First-principles data

Calculations on Sr2Pd4InBi3 (space group P-4m2, no. 115) with r²SCAN+rVV10 yield a ρ of 9.12 g/cm³. Calculations on Y3Al5 (space group Cmcm, no. 63) with DFT-r2SCAN yield a perceptual lightness L* of 75, a color coordinate a* of 1, a CIE b* of 1 and a colour coordinate C* (CIELAB) of 2. Calculations on BaRh2Al5 (space group Immm, no. 71) with DFT-r2SCAN (remark: metallic, and in good metals electrons carry most of the heat) yield a Pugh's ratio B/G of 1.10, a longitudinal wave speed cL of 4.46 km s⁻¹, a sound velocity vT (shear mode) of 2.86 km s⁻¹, an average sound velocity of 3.14 km s⁻¹, a θD of 345 K and a lower limit of lattice thermal conductivity of 0.77 W m-1 K-1. With DFT-r2SCAN, we obtain for V2CoPt8 (space group C2/m, no. 12) a V-3d N(EF) per eV per V atom of 1.23, a Co-3d N(EF) per eV per Co atom of 1.12 and a Pt-5d N(EF) per eV per Pt atom of 0.52.